r²SCAN with HSE06 band edges run on ZrP2O7 (Pnnm), O vacancy, site 8h at 0.2 0.93 0.27, in the growth that favours it most (remark: further charges may be stable; The perfect crystal gains by a distortion that a defect or a carrier set off in another calculation, so it is probably unstable at 0 K, and these numbers are for the undistorted form) finished: defect formation enthalpy with the Fermi energy at midgap = 1.40 eV
r²SCAN with HSE06 band edges run on Ca2Ta2O7 (C2/m), vacancy on the Ca sublattice (V_{Ca}), in the growth that favours it most finished: defect formation enthalpy with the Fermi energy at midgap = 2.31 eV
r²SCAN+rVV10 with HSE06 band edges run on C14H10N6S4Zn (P21212), P-on-N substitution (P_{N}), site 4c at 0.05 0.88 0.98, in equilibrium with the phases into which the crystal would decompose finished: defect formation enthalpy with the Fermi energy at midgap = 3.49 eV
r²SCAN with HSE06 band edges run on SrGaAlS4 (P4/nbm), Si-on-Ga substitution (Si_{Ga}), in the growth that favours it most (remark: further charges may be stable) finished: defect formation enthalpy with the Fermi energy at midgap = -0.10 eV
r²SCAN with HSE06 band edges run on CaZnOS (P63mc), Al on Zn's site, in the growth that favours it most (remark: further charges may be stable) finished: defect formation enthalpy with the Fermi energy at midgap = 1.68 eV
r²SCAN+rVV10 with HSE06 band edges run on AuAsS (Pca21), O-on-S substitution (O_{S}), in the growth that favours it most finished: defect formation enthalpy with the Fermi energy at midgap = 1.23 eV
r²SCAN with HSE06 band edges run on okayamalite (Ca2SiB2O7), F-on-O substitution (F_{O}), site 4e at 0.36 0.86 0.75, in the growth that favours it most finished: defect formation enthalpy with the Fermi energy at midgap = 0.70 eV
r²SCAN with HSE06 band edges run on Ga5P3Se3 (Pmm2), Si-on-Ga substitution (Si_{Ga}), site 1a at 0 0 0, in the growth that favours it most (remark: further charges may be stable) finished: defect formation enthalpy with the Fermi energy at midgap = 0.80 eV
r²SCAN with HSE06 band edges run on InAl3P4 (P-43m), interstitial H atom (H_{i}), in the growth that favours it most finished: defect formation enthalpy with the Fermi energy at midgap = 1.97 eV
r²SCAN+rVV10 with HSE06 band edges run on InSbSe (Cm), Br-on-Se substitution (Br_{Se}), site 2a at 0.89 0 0.22, in the growth that favours it most finished: defect formation enthalpy with the Fermi energy at midgap = 0.62 eV
r²SCAN+rVV10 with HSE06 band edges run on Cs5Nb2S4Cl9 (Immm), S vacancy, in the growth that favours it most finished: defect formation enthalpy with the Fermi energy at midgap = 0.19 eV
r²SCAN+rVV10 with HSE06 band edges run on perovskite BaZrS3 (Pnma), S vacancy, site 4c at 0.5 0.25 0.56, in the growth that favours it most (remark: further charges may be stable) finished: defect formation enthalpy with the Fermi energy at midgap = -0.62 eV